Computed values

KEuSiS₄ (No. 4); r2SCAN; elastic constant (C11): 61.2 GPa; elastic constant (C12): 13.7 GPa; elastic constant (C13): 11.2 GPa; elastic constant (C22): 48.0 GPa; elastic constant (C23): 10.1 GPa; elastic constant (C33): 35.0 GPa
Zn2CrTa2O8 (P-1); r2SCAN+U; elastic constant (C44): 27.7 GPa; elastic constant (C55): 46.6 GPa; elastic constant (C66): 70.4 GPa; elastic constant (C14): -5.7 GPa; elastic constant (C15): 9.2 GPa; elastic constant (C16): 13.2 GPa